Computed values

isolated Ga adatom on H-passivated Si(111) with one H per top-layer Si atom by rev-vdW-DF2 (remark: the same calculation in r2SCAN+rVV10 missed its lab check on metal adatoms) => E_ad, free-atom reference (negative for exothermic adsorption) -0.870 eV
isolated ruthenium adatom on the (111) surface of gold subjected to 1.5% tensile biaxial strain by RPBE (remark: the same calculation in r2SCAN+rVV10 missed its lab check on metal adatoms) => E_ad, free-atom reference (negative for exothermic adsorption) -2.668 eV